Calculated properties

At the HSE06-D3(BJ)//r2SCAN+rVV10 level, (cyclopentadienyl)tris(dimethylamido)hafnium adsorbed on a full inhibitor layer of methanethiol (bound by MeSH + OH* → CH3S* + H2O; 3.3 per nm²), less one molecule per cell, on OH-terminated amorphous HfO2 (6.7 OH nm⁻²) (1.19 nm² surface unit cell) (remark: not checked against measurements; one patch of a glass that a learned potential made) shows an adsorption energy for molecular (undissociated) adsorption, negative if favourable of -1.50 eV.